DFT results

r²SCAN+U run on Mg6FeO8 [Fm-3m] finished: density of states effective mass for electrons = 1.3 mₑ, effective density of states in the conduction band at room temperature = 3.8e+19 per cm³, energy distance to the next-lowest conduction band with the same spin orientation = 0.22 eV, effective mass of a hole (m*_h) = 44 mₑ, density of states effective mass of holes = 21 mₑ, 300 K effective density of valence-band states N_V = 2.4e+21 per cm³
r2SCAN run on MgSc₂Y [#123] finished: principal EFG component V_zz at the Mg site = -0.28 ×10²¹ V/m², EFG asymmetry (Mg) = 0.00, magnitude of the Mg quadrupole coupling constant = 1.37 MHz, highest Mg NQR frequency = 0.411 MHz
HSE06 run on CuLa₂S₅Ti [#36] finished: theoretical band-gap energy = 1.38 eV
r2SCAN run on B₂CaLaPd₈ [#191] finished: principal EFG component V_zz at the Ca site = 2.75 ×10²¹ V/m², EFG asymmetry (Ca) = 0.00, magnitude of the Ca quadrupole coupling constant = 2.71 MHz, highest Ca NQR frequency = 0.581 MHz, principal EFG component V_zz at the La site = 11.7 ×10²¹ V/m², EFG asymmetry (La) = 0.00
r2SCAN run on BaCu₂LaSi₂ [#164] finished: rigidity modulus = 35.5 GPa, Young's modulus = 90.5 GPa, Poisson ratio = 0.27, density ρ = 5.45 g/cc, bulk modulus −V(∂P/∂V) = 66.7 GPa, A_U = 0.03
r²SCAN+rVV10 run on InUI6 [C2/m] finished: net magnetization = 0.10 T, spin polarization ratio at the Fermi level = 80 %
r2SCAN run on CuHfIn [#63] finished: number of 5p electrons per indium atom in filled states = 2.5, DOS-weighted average of E − E_F over occupied In 5p states = -3.45 eV
HSE06 run on BiTaTe₂ [#1] finished: theoretical band-gap energy = 0.00 eV